First-principles data

r²SCAN run on one additional S atom incorporated in an amorphous Ru50Ta50 matrix, cell-averaged, most favourable site 50 % filled, coexisting with ideal triplet S2 gas (remark: not checked against measurements; a learned potential made the glass) finished: log₁₀[p_gas(25 °C)/bar] = -53.8, log₁₀[p_gas(100 °C)/bar] = -41.0, log₁₀[p_gas(400 °C)/bar] = -18.3
r²SCAN run on one additional Br atom incorporated in an amorphous W2N matrix, averaged over cells, 50% occupancy of the most stable site in equilibrium with ideal Br2 gas (remark: not checked against measurements; the glass itself settled at a site, which makes this unsure; a most stable site has a host atom moved to another place, and a lower one may have been missed; a site's energy may be too low, if the glass itself settled; a learned potential made the glass) finished: log₁₀[p_gas(25 °C)/bar] = 41.9, log₁₀[p_gas(100 °C)/bar] = 35.4, log₁₀[p_gas(400 °C)/bar] = 23.7